Calculations on C2HgN2Se2 in No. 14 with HSE06+D3 yield a calculated minimum direct energy gap of 3.412 eV.
Calculations on Al7P6Sb in No. 8 with BEEF-vdW yield a calculated minimum direct energy gap of 0.791 eV.
With HSE06@PBE, we obtain for c-Zr3N4 a calculated minimum direct energy gap of 1.822 eV. When it is measured, the band gap is 1.6 eV (cubic (c-Zr3N4)).
Calculations on Cd7BeS6Se2 in No. 156 (ε_biax = -2% in the (11-20) plane) with HSE yield a calculated minimum direct energy gap of 1.736 eV, a strain energy Es of 5.586 meV atom⁻¹ and an avg. in-plane stress (+ = tension) of -1.634 GPa.
With PBEsol+D3, we obtain for BiAs5Se6Te3 in No. 156 a calculated minimum direct energy gap of 0.315 eV.
Calculations on YNbSe4 in C2/c (+2.25% biaxial strain in the (100) plane, other dimensions held) with HSE yield a calculated minimum direct energy gap of 0.920 eV.
With rev-vdW-DF2, we obtain for KLaHfTiO6 in No. 216 a calculated minimum direct energy gap of 2.402 eV.
With r2SCAN+rVV10, we obtain for C14H14Cl2N2O4Pt in No. 15 a calculated minimum direct energy gap of 2.279 eV.
Calculations on C8H7BrO2Ru in No. 2 (pressure: 6 GPa) with HSE06+D3(BJ) yield a calculated minimum direct energy gap of 3.756 eV.
Calculations on NaTaF6 in No. 225 ((111) biaxial strain, ε∥ = +3%, ε⊥ = 0) with DD-r2SCANH yield a calculated minimum direct energy gap of 13.24 eV.
With HSE, we obtain for Ge4SeTe3 in No. 26 ((001) biaxial strain, ε∥ = +3%, ε⊥ = 0) a calculated minimum direct energy gap of 0.840 eV.
Calculations on Zn4Cd6SeSTe8 in No. 1 (ε_biax = -0.5% in the (001) plane) with HSE yield a calculated minimum direct energy gap of 1.644 eV.
Calculations on HfS2I2 in No. 2 (using the HfSe2I2 cell parameters) with rev-vdW-DF2 yield a calculated minimum direct energy gap of 1.447 eV.
Calculations on MgCdCl2 in R-3m with HSE (remark: doubtful: the gap is so narrow that the bands may be crossed or inverted) yield a calculated minimum direct energy gap of 1.089 eV.
Calculations on CsRbH2 in No. 123 (ε_biax = -1.2% in the (110) plane) with GW (G0W0 from PBE) yield a calculated minimum direct energy gap of 4.818 eV.
With HSE, we obtain for Li2CsICl2 in No. 121 a calculated minimum direct energy gap of 5.624 eV.